HISS gives a Si dangling bond (backed by two Si and one Ge, a centre of the Pb family) near the interface of SiO₂/Si₀.₅Ge₀.₅(001) strained to Si (0.9 Å into the Si0.5Ge0.5 from interface 1, total charge +1, reaction: Si-H → bare Si + H in a nearby bond) (remark: one path at one site in one model; the products have a lower arrangement; the same calculation in HSE06 missed its lab check) a product-state energy relative to the isolated neutral passivated site and a hole at the top of the Si₀.₅Ge₀.₅ valence band of 2.34 eV.